DFT (PBE) run on MgZn5O6 in P-3m1, -2% uniaxial strain along [11-20] finished: lattice constant a = 3.062 Å, lattice constant c = 15.04 Å, density = 6.172 g/cm³, mean distance to the nearest neighbour = 2.138 Å, shortest distance from O to its first shell of neighbours = 2.110 Å, longest distance from O to its first shell of neighbours = 2.218 Å